Calculated properties

Formula & Case & Functional & Remark & Newly formed Ta–O bond distance in the final state [Å] \\
\hline
non-crystalline Ta$_{2}$O$_{5}$ bearing 4.7 surface OH groups per nm² & reaction O-TaCl4* + H2O → O-TaCl3(OH)* + HCl (co-reactant's ligand exchange; following O-H* + TaCl5 → O-TaCl4* + HCl; the grafted Ta is bonded to one O of the surface; one surface proton has also moved), 1.27 nm² supercell & r2SCAN+rVV10 & one patch of a glass that a learned potential made; the reference surface relaxed to a lower form & 1.90 \\